Simulation summary

* TaZnRhAl [F4̄3m, no. 216]: HSE06 atomic volume 15 Å³ per atom
* KLa₂NbO₆ [C2/m, no. 12]: HSE06 atomic volume 16 Å³ per atom
* La₅Te [P4/mmm, no. 123]: PET-OMat-S (machine-learned potential) atomic volume 36 Å³ per atom
* Pb₃SnSeTe₃ [P4/mmm, no. 123]: GAM atomic volume 37 Å³ per atom
* ZnGaSnSb₃ [Imm2, no. 44]: AM05 atomic volume 31 Å³ per atom
* Ca₂TlInBr₅Cl [P1, no. 1]: r2SCAN atomic volume 34 Å³ per atom
* VMoP2 [Pmc21]: PBEsol atomic volume 14 Å³ per atom
* antiperovskite Sr₃SnO: optB88-vdW atomic volume 27 Å³ per atom
* SrRu₂GeAs [I4mm, no. 107], +2% (001) biaxial strain: PBEsol atomic volume 19 Å³ per atom
* BeCN2 [I-42d]: r2SCAN atomic volume 9 Å³ per atom
* Cd₂HgZnSe₄ [P3m1, no. 156]: BLYP atomic volume 30 Å³ per atom
* Ga₄NP₂Bi [Pmm2, no. 25]: r2SCAN+D3(BJ)+SOC atomic volume 20 Å³ per atom